crystal; space group; system; theory; result
Ge4SSe2Te; Pm, No. 6; -1% isotropic strain within the (001) plane; r2SCAN+rVV10; effective mass of electrons 0.27 mₑ
SnSi7; Pmm2; -; MACE-MPA-0 (machine-learned potential); E_form 0.06 eV atom⁻¹
C2GeSnV2; P3m1, No. 156; -; DFT-LDA; E_form 0.50 eV atom⁻¹
AgAlCoCu; I-4m2, No. 119; -2% isotropic strain within the (001) plane; PET-OMat-S (machine-learned potential); "strain energy 5.032 meV/atom; avg. in-plane stress (+ = tension) -3.190 GPa"